First-principles data

When CoRh3Si8 in P422 is calculated with MS2 (remark: doubtful: it includes the strain energy of another functional's geometry), the energy of mixing from CoSi2 and RhSi2 in the I4/mcm structure is 19.82 meV/atom.
We ran WC on CoRhSi4 in I422 (remark: doubtful: it includes the strain energy of another functional's geometry) and found that its energy of mixing from CoSi2 and RhSi2 in the I4/mcm structure is 39.79 meV/atom.